Simulation summary

monoclinic HfSnPt2Te8 (P2/m) | r²SCAN+rVV10 | density of states within about 0.4 eV of the Fermi level: 0.306 states/eV per atom
orthorhombic TaW3S8 (Imm2), under 3 GPa pressure | rev-vdW-DF2 | density of states within about 0.4 eV of the Fermi level: 0.254 states/eV per atom
trigonal VPt2SSe5 (P3m1), moments aligned ferromagnetically | r²SCAN+rVV10 | density of states within about 0.4 eV of the Fermi level: 0.394 states/eV per atom | spin polarisation near the Fermi level: 63.09 % | largest spin moment on one atom: 1.696 μB
Ba4Sn2As5 (P2/m) | HISS | density of states within about 0.4 eV of the Fermi level: 0.365 states/eV per atom